crystal; case; theory; remark; result
alpha-Al2O3; Os_Al, charge +3, spin 1, about C1 symmetry, nucleus: Al with 6 O at 1.78 to 2.17 Å, 2.92 Å from the atom with the most spin; DD-PBE0 on HSE06 geometries; -; "e²qQ/h of ²⁷Al -4.88 MHz; net unpaired spin inside the atomic Voronoi polyhedron 0.004 electrons"
AlN; Ge_Al-S_N complex, charge -1, spin 1/2, about Cs symmetry, nucleus: Al with 4 N at 1.86 to 1.91 Å, 4.79 Å from the atom with the most spin, mean of 3 alike; DD-PBE0 on HSE06 geometries; the sign means little, as η is near 1; e²qQ/h of ²⁷Al -2.43 MHz